DFT results

otherwise H-terminated Si(110), reaction Si3H8(g) → Si3H7* + H* (dissociative adsorption) at two bonded surface atoms (bare Si and bare Si), simulation box cross-sectional area: 1.25 nm2; HSE06-D3(BJ)//r2SCAN+rVV10 with a ωB97M-V cluster correction (remark: not checked against measurements); ΔE_ads of the pre-reaction complex (negative when bound) -0.72 eV; product energy relative to the isolated reactants -2.56 eV
hydroxylated (101) surface of α-cristobalite SiO₂, 4.9 OH nm⁻², all single silanols, reaction O-SiMe2(NMe2)* + H2O → O-SiMe(NMe2)(OH)* + CH4 (co-reactant's ligand exchange; following O-H* + SiMe2(NMe2)2 → O-SiMe2(NMe2)* + HNMe2; the grafted Si is bonded to one O of the surface), slab model with a 1.63 nm² lateral cell; ωB97M-V//r2SCAN+rVV10 (remark: not checked against measurements); adsorption energy of the reactant before it reacts (negative values mean binding) -0.69 eV; energy of the separated products relative to the separated reactants -1.10 eV; reaction energy from separated reactants to separated products, best site found -1.38 eV; energy of reaction from isolated reactants to adsorbed products, before any product desorbs -1.28 eV; energy of desorption of the gaseous product 0.17 eV